DFT results

When O-vacancy defect in a-In-Ga-Zn-O of metal composition In:Ga:Zn = 3:2:1 (atomic) (N = 174 atoms, sample 5) is calculated with HSE06 (relaxed in HSE06) + transition-state theory with r2SCAN prefactors (remark: a learned potential made the glass; not checked against measurements), the log10 of the diffusivity's Arrhenius prefactor in cm²/s (charge +2, 100 to 400 °C) is -0.9.